First-principles data

| Compound | Space group | Theory | Remark | Formation energy from the elements [eV per atom] |
|---|---|---|---|---|
| V₂Nb₂CN₃ | Pm | r2SCAN+rVV10 | doubtful: it includes the strain energy of another functional's geometry | -1.06 |